formula & symmetry & system & functional & result \\
\hline
carbon diselenide & P4_2/mnm, #136 & at a pressure of 1.5 GPa & LDA & lowest optical phonon at the zone centre (negative if imaginary) 25.35 cm⁻¹ \\
Zr4N2O5 & I4cm, #108 & ε_biax = +2% in the (110) plane & r²SCAN & lowest optical phonon at the zone centre (negative if imaginary) 100.3 cm⁻¹; mean electronic relative permittivity 5.992; long-wavelength refractive index (mean over directions) 2.448 \\